Computed values

germanium-doped wurtzite ZnO (2.08% of the cation sites) with 2.08% compensating cation vacancies, relaxed lattice parameters and positions (zero stress), one Zn46GeO48 SQS, no configurational averaging / r2SCAN (remark: the same calculation in r2SCAN+rVV10 missed its lab check) / optical permittivity perpendicular to c 4.29 / optical permittivity along c 4.36
wurtzite Zn0.67Mg0.33O with Sr on 16.7% of the cation sites, stress-free, one quasi-random Zn24Mg16Sr8O48 cell / HSE06 (remark: the same calculation in r2SCAN+rVV10 missed its lab check) / optical permittivity perpendicular to c 3.30 / optical permittivity along c 3.33